Computed values

Q: What does r²SCAN+SOC give for the point defect Te_Bi (site 2 of 2) in La₆As₂SbBi₃ [P1̄] (1/9 substitution) (remark: doubtful: it includes the strain energy of another functional's geometry)?
A: The substitution energy is -1.61 eV.